First-principles data

Calculations on the reaction Ru(EtCp)(dmpd)* → Ru(dmpd)* + (EtCp)* on Ru(10-15) precovered with 5.9 O per nm² (1.69 nm² cell, dmpd: 2,4-dimethylpentadienyl) with harmonic transition-state theory on rev-vdW-DF2 (remark: this method missed its lab check on clean surfaces' barriers; the barrier may be far too high, as the path may not begin at the reactant's lowest pose; the layer rearranges into a higher form than its reference, and a lower one may exist; the search may have missed a lower arrangement of the layer; may be too fast, as any rise to the separated fragments isn't counted) yield a log10 of the reaction probability per collision from the gas (300 °C, if the layer doesn't block it) of 0.0.
With harmonic transition-state theory on optB88-vdW//rev-vdW-DF2, we obtain for HI* dissociation into H* and I* on N(CH3)2-covered Mo(110) (N(CH3)2 coverage 4.5 nm⁻²) (slab cell with a surface area of 1.12 nm²) (remark: the same calculation in rev-vdW-DF2 missed its lab check on clean surfaces' barriers; the layer rearranges into a higher form than its reference, and a lower one may exist; any barrier to entering the layer is left out; the saddle is mainly another motion than the bond's breaking) a log10 of the reaction probability per collision from the gas (300 °C, if the layer doesn't block it) of -0.4.
Calculations on the reaction Ir(CH2CHCH2)(CO)3* → Ir(CH2CHCH2)(CO)2* + CO* on Ir(211) precovered with 7.7 O per nm² (1.82 nm² cell) with harmonic transition-state theory on RPBE//rev-vdW-DF2 (remark: may be too fast, as any rise to the separated fragments isn't counted) yield a log10 of the reaction probability per collision from the gas (300 °C, if the layer doesn't block it) of -16.7.
Calculations on the reaction Rh(cod)(Cp)* → Rh(Cp)* + cod* on Rh(211) precovered with 1.1 (Cp) per nm² (1.78 nm² cell, cod: 1,5-cyclooctadiene) with harmonic transition-state theory on r²SCAN+rVV10//rev-vdW-DF2 (remark: the same calculation in rev-vdW-DF2 missed its lab check on clean surfaces' barriers; DFT didn't follow the whole path; the slab's lower magnetic state isn't used; may be too fast, as any rise to the separated fragments isn't counted) yield a log10 of the reaction probability per collision from the gas (300 °C, if the layer doesn't block it) of 0.0.